Sc3NiCu2 [Cmmm] was studied in HSE06, where its density of states within about 0.4 eV of the Fermi level equals 0.525 states/eV per atom.
Within HSE06, Hg substituting for B (site 1 of 2) in InAl3B2As6 [P1] (1 in 4) (remark: doubtful: it includes the strain energy of another functional's geometry) is found to have a substitution energy of -0.64 eV.